When In at the Mo/TaN coincidence phase boundary, (110) plane of Mo against the Ta-terminated (0001) plane of WC-type TaN (one solute atom per 1.05 nm², matched at 15:14 surface cells, rotated by 0.4°, TaN strained by 1.4% and -0.7%) is calculated with DFT (r2SCAN) (remark: not checked against measurements; an idealized interface, with no sites tried inside the TaN; the host has moments that may be an artifact), the solute segregation energy to the free Mo fracture surface relative to a substitutional site in bulk Mo (negative if bound) is -2.24 eV.
We ran DFT (r2SCAN) on vanadium at the coincidence-lattice interface between the (001) faces of Mo and TiN (one solute atom per 0.79 nm², matched at 8:9 surface cells, rotated by 45°, TiN strained by -0.7% and -0.7%) (remark: not checked against measurements; an idealized interface, with no sites tried inside the TiN) and found that its solute segregation energy to the free Mo fracture surface relative to a substitutional site in bulk Mo (negative if bound) is -0.06 eV.
When Fe at the Mo/β-Si3N4 coincidence phase boundary, (110) plane of Mo against (0001) plane of β-Si3N4 (one solute atom per 1.05 nm², matched at 15:2 surface cells, rotated by 19.5°, Si3N4 strained by 3.6% and 1.5%) is calculated with DFT (r2SCAN) (remark: not checked against measurements; an idealized interface, with no sites tried inside the Si3N4; the fracture surfaces are metastable), the solute segregation energy to the free Mo fracture surface relative to a substitutional site in bulk Mo (negative if bound) is -0.41 eV.
When Hf at the Σ11 (332)[1-10] symmetric tilt grain boundary in bcc Mo (one solute atom per 0.93 nm²) is calculated with DFT (r2SCAN) (remark: not checked against measurements), the energy change on moving the solute from a substitutional site in bulk Mo to its most stable site on either fracture surface is -0.69 eV.